First-principles data

## Mg3Hf2ZrN6 [C2/m], at a temperature of 600 K
r²SCAN results
Λ_median of heat-carrying phonons: 30 nm
median group speed of heat-conducting phonon modes: 4.0 km s⁻¹
κ-weighted median phonon relaxation time: 6.8 ps

## Ba3CaSe4 [Cmmm], at 600 K
r2SCAN+rVV10 results
Λ_median of heat-carrying phonons: 17 nm
median group speed of heat-conducting phonon modes: 1.9 km s⁻¹
κ-weighted median phonon relaxation time: 8.8 ps

## MgNiF6 [R-3]
r2SCAN+U results
hull distance: 0.0 meV per atom
ρ: 3.73 g/cc

## MgAs2 [I4_122]
r²SCAN results
specific heat capacity at constant volume c_V (T = 298 K): 0.399 J/g·K

## Sc2AlF9 [P-3m1], p-type carriers
r2SCAN + spin-orbit coupling results
absolute Seebeck coefficient S(T = 600 K) at doping level N = 1e+18 cm⁻³: 864 μV/K
absolute Seebeck coefficient S(T = 600 K) at doping level N = 1e+19 cm⁻³: 666 μV/K
absolute Seebeck coefficient S(T = 600 K) at doping level N = 1e+20 cm⁻³: 468 μV/K
absolute Seebeck coefficient S(T = 600 K) at doping level N = 1e+21 cm⁻³: 268 μV/K

## Ca3AlN3 [P2_1/c], at a temperature of 600 K
r²SCAN results
phonon thermal conductivity along the a axis: 2.1 W/mK
lattice thermal conductivity along the b axis: 2.0 W/mK
c-axis phonon thermal conductivity k_ph: 2.1 W/mK

## ordered Ba0.5Sr0.5Te0.5Se0.5 [R3m]
r2SCAN+rVV10 results
F_vib(50 K): 17 meV per atom
F_vib(100 K): 10 meV per atom
F_vib(200 K): -20 meV per atom
F_vib(298 K): -61 meV per atom
F_vib(600 K): -233 meV per atom
F_vib(1000 K): -520 meV per atom

## Co2(TeO3)F2 [Pnma]
r2SCAN+U results
Te–O nearest-neighbor distance: 1.87 angstrom
Co–O nearest-neighbor distance: 2.03 angstrom
Co–F nearest-neighbor distance: 2.09 angstrom

## Na6Pb3P4S16 [R3m]
r²SCAN results
frequency ω of the strongest infrared-active mode: 522 1/cm
IR intensity of the most intense mode: 3109 km/mol
total IR intensity: 10352 km/mol
highest LO frequency of the IR-active modes: 568 1/cm

## Gd2SiO4Te [Pbcm]
r²SCAN results
square root of the per-axis mean-square displacement (MSD) of Gd at 0 K: 0.033 angstrom
square root of the per-axis mean-square displacement (MSD) of Si at 0 K: 0.040 angstrom
square root of the per-axis mean-square displacement (MSD) of O at 0 K: 0.055 angstrom
square root of the per-axis mean-square displacement (MSD) of Te at 0 K: 0.037 angstrom

## Na3GaB4O9 [P2_1/m]
r²SCAN results
square root of the per-axis mean-square displacement (MSD) of Na at 298 K: 0.116 angstrom
square root of the per-axis mean-square displacement (MSD) of Ga at 298 K: 0.076 angstrom
square root of the per-axis mean-square displacement (MSD) of B at 298 K: 0.081 angstrom
square root of the per-axis mean-square displacement (MSD) of O at 298 K: 0.090 angstrom

## rock-salt SnSe, p-type carriers
r2SCAN + spin-orbit coupling results
remark: The undoped crystal's own electrons and holes change the coefficient by 10 μV/K or more up to 10¹⁸ per cm³ at 300 K, up to 10¹⁹ at 600 K and up to 10²⁰ at 900 K, and the second set's often at heavier doping and lower temperature too. Those values, of which some even have their sign reversed, hang on the gap, and on giving electrons and holes the same relaxation time. r2SCAN usually makes a gap too narrow. HSE06 gives these bands a gap of 0.20 eV
max. power factor/τ (Seebeck magnitude ≥ 100 μV/K, T = 300 K): 21 ×10¹⁰ W/(m K² s)
max. power factor/τ (Seebeck magnitude ≥ 100 μV/K, T = 600 K): 81 ×10¹⁰ W/(m K² s)